Computed values

PBE+D3(BJ) gives tetragonal Cs2LiAsI6 (space group P4/mmm, #123) (+2% equibiaxial strain in (001)) a density of states within about 0.2 eV of the Fermi level of 0.388 states/eV per atom.